{"formula": "clean AlN(101̄0) surface", "case": "C atom (bonded to 3 H and C; one of 2 alike) of intact adsorbed iPrOH, surface coverage 1.08 nm⁻²", "xc": "r2SCAN ΔSCF on r2SCAN+rVV10 geometries", "remark": "not checked against measurements; at best metastable, as a reacted form is lower", "core-level C 1s binding-energy shift (relative to C bonded to 3 H and C in gaseous iPrOH) [eV]": -0.16, "initial-state part of the C 1s shift (relative to C bonded to 3 H and C in gaseous iPrOH) [eV]": 1.14, "final-state (screening) part of the C 1s shift (relative to C bonded to 3 H and C in gaseous iPrOH) [eV]": -1.30}
{"formula": "Ru(0001) (clean surface)", "case": "C atom (in C2H6N; bonded to 3 H and N; one of 2 alike) of the adsorbed product of the step SiMe3(NMe2) → SiMe3* + NMe2*, surface coverage 0.99 nm⁻²", "xc": "RPBE ΔSCF on r2SCAN+rVV10 geometries", "remark": "not checked against measurements; the product may have lower forms", "core-level C 1s binding-energy shift (relative to C bonded to 3 H and N in gaseous SiMe3(NMe2), after adding the adsorbate-free surface's work function) [eV]": -1.14}
{"formula": "CoSi₂(111) (bare, Si-Co-Si termination)", "case": "C atom (in C2H5; bonded to 2 H and C, and to Si of the surface; one of 2 alike) of reacted AlEt3 (split into C2H5Al (on Co and Si) and 2 × C2H5 (on Si)), surface coverage 0.91 nm⁻²", "xc": "RPBE ΔSCF on r2SCAN+rVV10 geometries", "remark": "not checked against measurements; other products may be lower", "core-level C 1s binding-energy shift (relative to C bonded to 2 H, C and Al in gaseous AlEt3, after adding the adsorbate-free surface's work function) [eV]": -0.81}
{"formula": "a-SiO₂ with OH coverage of 4.1 nm⁻²", "case": "C atom (in C12H31MoN4; bonded to 3 H and C; one of 6 alike) of reacted Mo(NtBu)2(NMe2)2 (turned into C12H31MoN4 (with H from the slab, on O)), surface coverage 0.34 nm⁻²", "xc": "PBEsol ΔSCF on r2SCAN+rVV10 geometries", "remark": "not checked against measurements; one small patch, and a learned potential made the glass; the surface is metastable, as it has a lower form; other products may be lower", "core-level C 1s binding-energy shift (relative to C bonded to 3 H and C in gaseous Mo(NtBu)2(NMe2)2) [eV]": -0.06}
{"formula": "hydroxylated w-ZnO(0001) with a bridging OH coverage of 5.6 nm⁻²", "case": "C atom (in C2H6Ga; bonded to 3 H and Ga; one of 2 alike) of the adsorbed product of the step O-H* + GaMe3 → O-GaMe2* + CH4, surface coverage 0.92 nm⁻²", "xc": "PBEsol ΔSCF on r2SCAN+rVV10 geometries", "remark": "not checked against measurements; the slab has an unscreened polarization field; the product may have lower forms", "core-level C 1s binding-energy shift (relative to C bonded to 3 H and Ga in gaseous GaMe3) [eV]": -2.61}
{"formula": "clean RuAl(110) surface", "case": "C atom (bonded to 2 O and C, and to Ru of the surface) of intact adsorbed EtCOOH, surface coverage 1.00 nm⁻²", "xc": "PBEsol ΔSCF on r2SCAN+rVV10 geometries", "remark": "not checked against measurements", "core-level C 1s binding-energy shift (relative to C bonded to 2 O and C in gaseous EtCOOH, after adding the adsorbate-free surface's work function) [eV]": -3.30}
{"formula": "pristine α-Al₂O₃(0001)", "case": "C atom (bonded to 3 H and C; 2.5 Å above the adsorbate-free surface's top heavy atom; one of 2 alike) of intact adsorbed AlEt3, surface coverage 0.73 nm⁻²", "xc": "PBEsol ΔSCF on r2SCAN+rVV10 geometries", "remark": "not checked against measurements; at best metastable, as a reacted form is lower", "core-level C 1s binding-energy shift (relative to C bonded to 3 H and C in gaseous AlEt3) [eV]": -0.21}
{"formula": "hydroxylated monoclinic HfO₂(1̄11) surface (2.3 terminal OH/nm², 2.3 bridging OH/nm²)", "case": "C atom (in C2F3O2; bonded to 3 F and C) of reacted CF3COOH (split into C2F3O2 (on Hf) and H (on O)), surface coverage 0.76 nm⁻²", "xc": "r2SCAN ΔSCF on r2SCAN+rVV10 geometries", "remark": "not checked against measurements; other products may be lower", "core-level C 1s binding-energy shift (relative to C bonded to 3 F and C in gaseous CF3COOH) [eV]": -1.43, "initial-state part of the C 1s shift (relative to C bonded to 3 F and C in gaseous CF3COOH) [eV]": -0.28, "final-state (screening) part of the C 1s shift (relative to C bonded to 3 F and C in gaseous CF3COOH) [eV]": -1.15}
{"formula": "bare β-Ga2O3(010)", "case": "C atom (in C5HF6O2; bonded to 3 F and C; C-F 1.31 to 1.42 Å, C-C 1.57 Å) of reacted hexafluoroacetylacetone (enol) (split into C5HF6O2 (on Ga and O) and H (on O)), coverage 0.73 per nm²", "xc": "r2SCAN ΔSCF on r2SCAN+rVV10 geometries", "remark": "not checked against measurements; the surface is metastable, as it has a lower form; other products may be lower; less sure, as electrons probably drifted into a level that the hole pulls down", "core-level C 1s binding-energy shift (relative to C bonded to 3 F and C in gaseous Hhfac, 1.34, 1.34, 1.34 and 1.52 Å from its heavy neighbours) [eV]": -0.98, "final-state (screening) part of the C 1s shift (relative to C bonded to 3 F and C in gaseous Hhfac, 1.34, 1.34, 1.34 and 1.52 Å from its heavy neighbours) [eV]": -1.32}
{"formula": "SiO₂ on the polar planes of SiC (4H polytype)", "case": "C atom (bonded to 1 C at 1.30 Å and 2 Si at 1.83 Å; bonded to the added C; 6.1 Å into the 4H-SiC from the interface at the C face (000-1) of 4H-SiC) at interstitial C (charge +1; spin moment 1 μB; 5.3 Å into the 4H-SiC from the interface at the C face (000-1) of 4H-SiC) in a stack", "xc": "HSE06 ΔSCF", "remark": "atoms' shifts narrowly missed their lab check; one small model of the interface; the mean of any spin-split line; includes a move of the unpaired electrons, which photoemission may not show", "core-level C 1s binding-energy shift (relative to the mean line inside the 4H-SiC without the defect) [eV]": 1.16}
{"formula": "cubic diamond (C)", "case": "O_C-Ge_C associate, charge 0, atom: C with 3 C at 1.48 to 1.57 Å and 1 Ge at 2.27 Å, 2.2 Å from the defect", "xc": "HSE06 ΔSCF on r2SCAN geometries", "remark": "such values missed their lab check", "core-level C 1s binding-energy shift (relative to the perfect crystal) [eV]": -2.62}
{"formula": "Ir(111) surface with a 1/4 ML (2×2) oxygen overlayer in fcc hollow sites", "case": "C atom (bonded to 3 H and C) of intact adsorbed (1,3-cyclohexadiene)(methylcyclopentadienyl)iridium, surface coverage 0.98 nm⁻²", "xc": "r2SCAN ΔSCF on r2SCAN+rVV10 geometries", "remark": "not checked against measurements; the hole is probably overscreened in this small cell", "core-level C 1s binding-energy shift (relative to C bonded to 3 H and C in gaseous Ir(MeCp)(chd), after adding the adsorbate-free surface's work function) [eV]": 1.14, "final-state (screening) part of the C 1s shift (relative to C bonded to 3 H and C in gaseous Ir(MeCp)(chd), after adding the adsorbate-free surface's work function) [eV]": -0.95}
{"formula": "bare W(110)", "case": "C atom (bonded to 3 H and Si, and to W of the surface) of intact adsorbed SiMe3(NHSiMe3), coverage 0.88 per nm²", "xc": "PBEsol ΔSCF on r2SCAN+rVV10 geometries", "remark": "not checked against measurements; at best metastable, as a reacted form is lower", "core-level C 1s binding-energy shift (relative to C bonded to 3 H and Si in gaseous SiMe3(NHSiMe3), after adding the adsorbate-free surface's work function) [eV]": -0.80}
{"formula": "4H-SiC", "sg": "P6₃mc", "case": "O_C-As_Si associate, 4H polytype, charge +1, on the C site with 4 Si at 1.88 to 1.90 Å and the Si site with 4 C at 1.88 to 1.89 Å, atom: C with 3 Si at 1.85 to 1.90 Å and 1 As at 1.97 Å, 2.0 Å from the defect", "xc": "r2SCAN ΔSCF", "remark": "such values missed their lab check", "core-level C 1s binding-energy shift (relative to the same site in the perfect crystal) [eV]": 0.59, "core-level C 1s binding-energy shift (relative to the mean over C's sites in the perfect crystal) [eV]": 0.56, "initial-state part of the C 1s shift (relative to the same site in the perfect crystal) [eV]": 0.78, "final-state (screening) part of the C 1s shift (relative to the same site in the perfect crystal) [eV]": -0.19}
{"formula": "clean TiN(100) surface", "case": "C atom (in C2H6N; bonded to 3 H and N; one of 2 alike) of reacted Sn(NMe2)4 (split into C6H18N3Sn (on Ti) and C2H6N (on Ti)), surface coverage 0.86 nm⁻²", "xc": "PBEsol ΔSCF on r2SCAN+rVV10 geometries", "remark": "not checked against measurements; other products may be lower", "core-level C 1s binding-energy shift (relative to C bonded to 3 H and N in gaseous Sn(NMe2)4, after adding the adsorbate-free surface's work function) [eV]": -2.24}
{"formula": "Mo(110) (clean surface)", "case": "C atom (bonded to 3 C and Ru; C-C 1.43 to 1.50 Å, C-Ru 2.16 Å) of intact adsorbed (2,4-dimethylpentadienyl)(ethylcyclopentadienyl)ruthenium, surface coverage 0.89 nm⁻²", "xc": "r2SCAN ΔSCF on r2SCAN+rVV10 geometries", "remark": "not checked against measurements; partly dissociated, with a bond stretched by over 18%", "core-level C 1s binding-energy shift (relative to C bonded to 3 C and Ru in gaseous Ru(EtCp)(dmpd), 1.42, 1.43, 1.50 and 2.23 Å from its heavy neighbours, after adding the adsorbate-free surface's work function) [eV]": -0.99, "initial-state part of the C 1s shift (relative to C bonded to 3 C and Ru in gaseous Ru(EtCp)(dmpd), 1.42, 1.43, 1.50 and 2.23 Å from its heavy neighbours, after adding the adsorbate-free surface's work function) [eV]": 1.11, "final-state (screening) part of the C 1s shift (relative to C bonded to 3 C and Ru in gaseous Ru(EtCp)(dmpd), 1.42, 1.43, 1.50 and 2.23 Å from its heavy neighbours, after adding the adsorbate-free surface's work function) [eV]": -2.10}
{"formula": "bare NiAl(110)", "case": "C atom (bonded to 3 H and Al; one of 2 alike) of intact adsorbed AlMe2(OiPr), coverage 1.08 per nm²", "xc": "r2SCAN ΔSCF on r2SCAN+rVV10 geometries", "remark": "not checked against measurements", "core-level C 1s binding-energy shift (relative to C bonded to 3 H and Al in gaseous AlMe2(OiPr), after adding the adsorbate-free surface's work function) [eV]": -1.93, "initial-state part of the C 1s shift (relative to C bonded to 3 H and Al in gaseous AlMe2(OiPr), after adding the adsorbate-free surface's work function) [eV]": 0.06, "final-state (screening) part of the C 1s shift (relative to C bonded to 3 H and Al in gaseous AlMe2(OiPr), after adding the adsorbate-free surface's work function) [eV]": -1.99}
{"formula": "Rh(111) (clean surface)", "case": "C atom (in C4MoO4; bonded to O and Mo, and to 3 Rh of the surface) of reacted Mo(CO)6 (split into C4MoO4 (on Rh) and 2 × CO (on Rh)), surface coverage 1.01 nm⁻²", "xc": "PBEsol ΔSCF on r2SCAN+rVV10 geometries", "remark": "not checked against measurements; other products may be lower", "core-level C 1s binding-energy shift (relative to C bonded to O and Mo in gaseous hexacarbonylmolybdenum, after adding the adsorbate-free surface's work function) [eV]": -2.65}
{"formula": "unpassivated silicon (100) in the p(2×2) tilted-dimer structure", "case": "C atom (bonded to 3 H and C; one of 4 alike) of intact adsorbed SiH3(NiPr2), surface coverage 0.85 nm⁻²", "xc": "PBEsol ΔSCF on r2SCAN+rVV10 geometries", "remark": "not checked against measurements; at best metastable, as a reacted form is lower", "core-level C 1s binding-energy shift (relative to C bonded to 3 H and C in gaseous SiH3(NiPr2)) [eV]": -0.39}
{"formula": "β-Si3N4", "sg": "P63/m", "case": "C on N's site, charge -1, on the N site with 3 Si at 1.73 to 1.74 Å, atom: C with 3 Si at 1.73 to 1.74 Å, part of the defect", "xc": "PBEsol ΔSCF on r2SCAN geometries", "remark": "such values missed their lab check", "core-level C 1s binding-energy shift (relative to C on Si's site at charge 0) [eV]": -8.54}
{"formula": "pristine C54 TiSi₂(001)", "case": "C atom (bonded to 3 F and C; C-F 1.32 to 1.41 Å, C-C 1.52 Å) of intact adsorbed hexafluoroacetylacetone (enol), surface coverage 0.64 nm⁻²", "xc": "PBEsol ΔSCF on r2SCAN+rVV10 geometries", "remark": "not checked against measurements; the thin slab distorts; the surface is metastable, as it has a lower form", "core-level C 1s binding-energy shift (relative to C bonded to 3 F and C in gaseous Hhfac, 1.34, 1.34, 1.34 and 1.52 Å from its heavy neighbours, after adding the adsorbate-free surface's work function) [eV]": -3.06}
{"formula": "clean (010) face of orthorhombic NiSi (Pnma, shortest axis b)", "case": "C atom (bonded to H, 2 C and Mg; one of 5 alike) of intact adsorbed MgCp2, surface coverage 0.89 nm⁻²", "xc": "RPBE ΔSCF on r2SCAN+rVV10 geometries", "remark": "not checked against measurements; the thin slab distorts; the surface is metastable, as it has a lower form; partly dissociated, with a bond stretched by over 18%; at best metastable, as a reacted form is lower; a charge-transfer final state, so the main line may lie higher", "core-level C 1s binding-energy shift (relative to C bonded to H, 2 C and Mg in gaseous MgCp2, after adding the adsorbate-free surface's work function) [eV]": -1.00}
{"formula": "Si0.5Ge0.5(100)-(2×1), with one H on each dimer atom", "case": "C atom (in C2H5; bonded to 2 H and C, and to Si of the surface) of reacted C2H4 (turned into C2H5 (with H from the slab, on Si)), coverage 0.82 per nm²", "xc": "PBEsol ΔSCF on r2SCAN+rVV10 geometries", "remark": "not checked against measurements; one random arrangement of the alloy; other products may be lower", "core-level C 1s binding-energy shift (relative to C bonded to 2 H and C in gaseous C2H4) [eV]": -2.10}
{"formula": "clean MgO(100) surface", "case": "C atom (in C5H7O2; bonded to 3 H and C; one of 2 alike) of reacted acetylacetone (enol) (split into C5H7O2 (on Mg) and H (on O)), surface coverage 0.71 nm⁻²", "xc": "r2SCAN ΔSCF on r2SCAN+rVV10 geometries", "remark": "not checked against measurements; other products may be lower", "core-level C 1s binding-energy shift (relative to C bonded to 3 H and C in gaseous Hacac, 1.49 Å from its heavy neighbour) [eV]": -1.68, "initial-state part of the C 1s shift (relative to C bonded to 3 H and C in gaseous Hacac, 1.49 Å from its heavy neighbour) [eV]": -0.76, "final-state (screening) part of the C 1s shift (relative to C bonded to 3 H and C in gaseous Hacac, 1.49 Å from its heavy neighbour) [eV]": -0.92}